First-principles data

| compound | case | functional | remark | (+2/+1) charge transition level above the a-In2O3 VBM [eV] |
|---|---|---|---|---|
| an O vacancy near the interface of amorphous HfO2 on amorphous In2O3 | 0.6 Å into the amorphous In2O3 from interface 1 | TASK | one site in one model; one charge is only metastable; the glass itself may hold the carrier; a lower structure may be missing; the same calculation in HSE06 missed its lab check | 2.03 |